DFT results

formula	system	functional	remark	result
amorphous Si3N4 with 4.3 NH2 and 4.3 NH per nm²	O atom (bonded to C, and to Si of the surface) of intact adsorbed butanal, coverage 0.86 per nm²	HSE06 ΔSCF on r²SCAN+rVV10 geometries	its lab check passed, but had no case like this; one small patch, and a learned potential made the glass; the surface is metastable, as it has a lower form; at best metastable, as a reacted form is lower	O 1s XPS binding energy referred to the vacuum level of the surface before adsorption and calibrated to a single measured peak 535.09 eV
amorphous InGaZnO4 quenched at 270 K/ps	O atom (bonded to 3 In and 1 Zn; 3.82 Å from the defect) at interstitial H (charge +1; as a hydroxyl; nearest metals Ga at 2.4 Å, Zn at 2.5 Å, Zn at 2.6 Å, In at 2.9 Å and Zn at 2.9 Å)	LAK on r²SCAN geometries	such values missed their lab check; a learned potential made the glass; includes a lasting rearrangement of the glass	¹⁷O QCC (C_Q) 1.66 MHz